DFT results

HSE06-D3//r2SCAN+rVV10 run on LaCp3 adsorbed on α-cristobalite SiO2(101) with 4.9 single silanols per nm², coverage 0.61 per nm², intact (remark: the same calculation in r2SCAN+rVV10 missed its lab check) finished: binding energy to the surface (negative if bound) = -1.66 eV